tetragonal Rb3Ge2Br5Cl2 [I4/mmm] was studied in HSE06 hybrid DFT, where its calculated energy band gap equals 1.34 eV.
Within HSE06 hybrid DFT, monoclinic RbTl2MoCl8 [P2/m] is found to have a calculated energy band gap of 0.62 eV.
orthorhombic MnTaO5 [Pnma] was studied in r2SCAN+U, where its calculated energy band gap equals 1.65 eV.
tetragonal BiOBr was studied in GW (G0W0@r2SCAN), where its calculated energy band gap equals 3.54 eV. In experiments on it, the band gap is 2.64 eV (PbFCl type).
tetragonal ScCuIn2 [I4/mmm] was studied in r2SCAN meta-GGA, where its calculated energy band gap equals 0.00 eV.
monoclinic Ca2InF7 [P21/c] was studied in r2SCAN meta-GGA, where its calculated energy band gap equals 6.14 eV.
Within HSE06 hybrid DFT, BaMn2FeSi2O9 [C2] is found to have a calculated energy band gap of 2.15 eV.
Sc6C3Se2 [C2/m] was studied in r2SCAN meta-GGA, where its calculated energy band gap equals 0.00 eV.